crystal  space group  system  theory  remark  surface energy [J/m²]
tetragonal silicon disulfide(110) surface  -  13.6-Å-thick slab  LDA  doubtful: it includes the strain energy of another functional's geometry  0.81
Y2ScAlO6(11-20) surface  P-6m2, #187  7.0-Å-thick slab  r2SCAN  doubtful: it includes the strain energy of another functional's geometry  1.18